DFT results

Compound	Space group	System	observed	Method	Remark	Result
ordered Ba0.5Sr0.5Cl2	P4/mmm, tetragonal	-	-	DFT-PBEsol	-	G_Hill 13.65 GPa; VRH Young's modulus 36.35 GPa; C11 53.12 GPa; C12 31.45 GPa; C13 22.33 GPa
MgS (magnesium sulphide)	R3m, rhombohedral	-	-	DFT-r2SCAN	-	C13 41.10 GPa; C33 93.38 GPa; C44 19.32 GPa; Poisson's ratio (Voigt–Reuss–Hill average) 0.342; longitudinal sound velocity vl (polycrystalline) 6.530 km s⁻¹; shear sound speed (polycrystalline) 3.197 km s⁻¹
NiMo2Si2	C2/m, monoclinic	-1% uniaxial strain along [001]	-	DFT-r2SCAN	-	longest center-to-vertex distance in the Si coordination polyhedron 2.770 Å; mean ε_trans 0.347 %
Pb3In4O9	R32, rhombohedral	-	-	DFT-PBEsol	-	V/N 14.7 Å^3/atom
N-Nb2O5	C2/m	-3.6% biaxial strain in the (001) plane	unstrained Nb2O5 (phase not stated): electron mass = 3 m_e (density-of-states)	DFT-HSE06	-	me* 0.85 mₑ
Mg3ZnHg2S4Se2	P1, triclinic	-	-	AM05	doubtful: it includes the strain energy of another functional's geometry	enthalpy of formation -0.84 eV/atom
Sc6PtSe2	P-62m	-	-	PET-OMAD-S (machine-learned potential)	-	G_Hill 38.88 GPa; VRH Young's modulus 100.2 GPa; C11 124.3 GPa; C12 67.77 GPa; C13 56.68 GPa; C33 104.9 GPa
VSnSe2Te2	P2/m, monoclinic	-	-	r²SCAN+D3(BJ)	not the ground state; doubtful: it relaxed to a cell whose proportions differ from the given one's by over 8%	bulk elastic modulus 28 GPa
CoPt5	C2/m, monoclinic	at 16 GPa	-	MACE-MPA-0 (machine-learned potential)	-	G_Hill 100.0 GPa; VRH Young's modulus 272.6 GPa; Poisson's ratio (Voigt–Reuss–Hill average) 0.362; longitudinal sound velocity vl (polycrystalline) 4.805 km s⁻¹; shear sound speed (polycrystalline) 2.231 km s⁻¹; Debye temperature derived from elastic moduli 308.6 K
SbGaO3	R3m, rhombohedral	-	-	MS2	doubtful: it includes the strain energy of another functional's geometry	enthalpy of formation -1.65 eV/atom
MgTiAg4	Cmmm, orthorhombic	-0.75% uniaxial strain along [100]	-	r²SCAN+SOC	-	density of states within about 0.2 eV of the Fermi energy 0.433 states/eV per atom
Pb3CdSe4	P4/mmm, tetragonal	+2% biaxial strain in the (100) plane, other dimensions held	-	GFN1-xTB (tight binding)	-	E_strain 10.61 meV/atom; half-trace of the in-plane stress tensor (compression negative) 3.132 GPa
ordered Mg0.5Zn0.5MoN2	P-3m1, trigonal	-1.2% uniaxial strain along [0001]	-	PBEsol+DMFT	-	highest long-lived on-site d-electron moment in the paramagnetic (PM) phase 0.034 Bohr magnetons; highest instantaneous on-site magnetic moment of the d electrons 1.655 Bohr magnetons
Pb2PtO2F2	I4/mmm	-	-	SevenNet-l3i5 (machine-learned potential)	-	enthalpy of formation -1.28 eV/atom
Pb3O4 (lead(II,IV) oxide)	Pbam, orthorhombic	at 6 GPa	-	DFT-HSE06	-	me* 0.45 mₑ
NiCoSi	P4/nmm, tetragonal	-	-	mBEEF	doubtful	V/N 11.1 Å^3/atom
HfNbPtS6	P3m1, trigonal	-	-	rev-vdW-DF2	-	V/N 20.0 Å^3/atom
V7Rh	I4/mmm, tetragonal	-1% biaxial strain in the (001) plane	-	DFT (LDA)	doubtful: the average over energy may be far from the value at the Fermi level itself, and can even change the other way	density of states within about 0.2 eV of the Fermi energy 0.864 states/eV per atom
A15 V3Co	-	-1% biaxial strain in the (110) plane	-	PET-OMat-S (machine-learned potential)	-	E_strain 2.767 meV/atom; half-trace of the in-plane stress tensor (compression negative) -3.561 GPa
Ti4CoCu	P4/mmm	+0.5% biaxial strain in the (110) plane	-	DFT-PBEsol	-	density of states within about 0.2 eV of the Fermi energy 0.654 states/eV per atom; spin polarisation in the vicinity of the Fermi level -0.38 %; largest local magnetic moment (spin contribution) 0.355 Bohr magnetons; E_strain 0.408 meV/atom; half-trace of the in-plane stress tensor (compression negative) 0.996 GPa
TaAu	P4/mmm, tetragonal	-	-	DFT-HSE06	-	V/N 17.3 Å^3/atom
zinc-blende aluminum arsenide	-	-3% biaxial strain in the (001) plane, other dimensions held	-	GFN1-xTB (tight binding)	-	E_strain 19.74 meV/atom; half-trace of the in-plane stress tensor (compression negative) -5.226 GPa
LiLa2RuO6	P21/c	-	-	DFT-r2SCAN	-	strong optical absorption onset E_onset at 10 μm⁻¹ 2.340 eV; optical reflectance for 589 nm light 24.66 %; RI at 589 nm 2.970; k (589 nm) 0.097; RI at 193 nm 2.292; k (193 nm) 1.234
ZrAu2Al	P63/mmc, hexagonal	-0.8% biaxial strain in the (0001) plane	-	DFT-HSE06	-	density of states within about 0.2 eV of the Fermi energy 0.374 states/eV per atom